bond scission of adsorbed SiH₃SiHSiH₃ that gives SiH₃SiH* and SiH₃* on Si-terminated C54-type TiSi₂(111) by harmonic transition-state theory on r2SCAN+rVV10//rev-vdW-DF2 (remark: the same calculation in rev-vdW-DF2 missed its lab check on barriers; the saddle has no imaginary mode on a rigid slab) => log10 of the forward rate coefficient in s⁻¹ at 200 °C 9.2, log10 of the forward rate coefficient in s⁻¹ at 300 °C 9.4, log10 of the forward rate coefficient in s⁻¹ at 400 °C 9.6, common logarithm of the rate constant of the back reaction in s⁻¹ per site, at 300 °C and unit coverages 8.0